Within LC-ωPBE-D3(BJ)/SMD//B3LYP-D4, the splitting of the Zr–N bond of Zr(OH)3-NHZr(OH)3 (a molecular model of the oxidised surface of zirconium nitride) on reaction with H3PO4 in water (3 further explicit waters, etchant at 1 mol/L, a path on which the metal first binds the new group) (remark: this method missed its lab check; the metal has fewer neighbors than in many solids, so may react far more easily than its film; the metal may hold too few waters; ωB97M-V's barriers on metals are below measured ones; forms with a further bridge, which can be much lower, were left out) is found to have a Gibbs free energy barrier at 25 °C (largest rise from the reactants or any preceding minimum, including off-path minima) of 67.5 kJ/mol and a log10 of the Eyring rate constant per bond (s⁻¹) at 25 °C and 1 M etchant of 1.0.